First-principles data

According to r2SCAN+rVV10 with HSE06 band edges, P4/mmm FeNi(100) on R3m GeTe(11-20) (remark: this method failed a lab check: a barrier's change between two metals on one substrate) has a Schottky barrier height for electrons of 0.29 eV and a Schottky barrier height for holes of 0.31 eV.

At the DFT-HSE06 level, Ba3YMnS6 [R-3c] shows a theoretical band gap E_g of 0.13 eV.

At the r2SCAN + SOC level, Cu2MnSSe3Sn [Cm, #8] shows a Mn orbital moment for magnetization along [0.66 0.03 1] of 0.011 μ_B and a Mn orbital moment for magnetization along [0.19 1 −0.16] of 0.009 μ_B.

According to DFT-r2SCAN, LaPt2Ti2 [I4/mmm, #139] has an EFG tensor eigenvalue V_zz for Pt of -16.9 ×10²¹ V/m² and a quadrupole asymmetry parameter for platinum of 0.00.